DFT results

1. Ge, substitutional Al complexed with substitutional N (AlGe–NGe), at the measured lattice, charge -1, spin 1/2, about Cs symmetry, nucleus: Ge with 3 Ge at 2.45 to 2.46 Å, with the most spin: PBEsol on HSE06 geometries (remark: this charge is never the stable one) N↑ − N↓ in the atom's Voronoi cell 0.284 electrons
2. diamond (C), substitutional Zn (ZnC), charge +1, spin 3/2, about Td symmetry, nucleus: C with 4 C at 1.54 to 1.55 Å, 2.54 Å from the atom with the most spin, mean of 12 alike: r2SCAN on HSE06 geometries N↑ − N↓ in the atom's Voronoi cell 0.011 electrons
3. AlN, Hf replacing Al complexed with O replacing N (HfAl–ON), charge +1, spin 1/2, about C1 symmetry, nucleus: Hf with 3 N at 1.99 to 2.10 Å and 1 O at 2.13 Å, part of the defect and with the most spin: DD-PBE0 on HSE06 geometries N↑ − N↓ in the atom's Voronoi cell 0.344 electrons
4. monoclinic ZrO2, C replacing O complexed with Y replacing Zr (CO–YZr), charge +2, spin 1/2, on the O site with 3 Zr at a mean 2.09 Å, about C1 symmetry, nucleus: Y with 6 O at 2.15 to 2.30 Å and 1 C at 2.67 Å, part of the defect, 2.67 Å from the atom with the most spin: r2SCAN on HSE06 geometries N↑ − N↓ in the atom's Voronoi cell -0.001 electrons
5. rutile (TiO2), Co replacing Ti (CoTi), charge -1, spin 2, about D2h symmetry, nucleus: Ti with 6 O at 1.94 to 1.99 Å, 3.55 Å from the atom with the most spin, mean of 4 alike: PBEsol on HSE06 geometries (remark: the ground state is unsure) N↑ − N↓ in the atom's Voronoi cell 0.019 electrons
6. corundum (Al2O3), C replacing O complexed with Mg replacing Al (CO–MgAl), charge 0, spin 1/2, about C1 symmetry, nucleus: Al with 6 O at 1.83 to 1.98 Å, 2.88 Å from the atom with the most spin: DD-PBE0 on HSE06 geometries N↑ − N↓ in the atom's Voronoi cell 0.006 electrons
7. baddeleyite-type HfO2, Al replacing Hf complexed with Lu replacing Hf (AlHf–LuHf), charge -1, spin 1/2, about C1 symmetry, nucleus: Hf with 7 O at 2.03 to 2.28 Å, 3.72 Å from the atom with the most spin: DD-PBE0 on HSE06 geometries (remark: this charge is never the stable one) N↑ − N↓ in the atom's Voronoi cell 0.000 electrons
8. zinc-blende Si0.5Ge0.5, Ga replacing Si complexed with a missing Si atom (GaSi–VSi), an ordered alloy, charge 0, spin 1/2, about C1 symmetry, nucleus: Ge with 2 Si at 2.43 to 2.45 Å and 1 Ga at 2.56 Å, 3.63 Å from the atom with the most spin: HSE06 N↑ − N↓ in the atom's Voronoi cell 0.047 electrons, s-orbital spin population in the atom's PAW sphere 0.011 electrons, spin-up minus spin-down p occupation in the atom's PAW sphere 0.016 electrons, integrated d spin density inside the atomic PAW sphere 0.003 electrons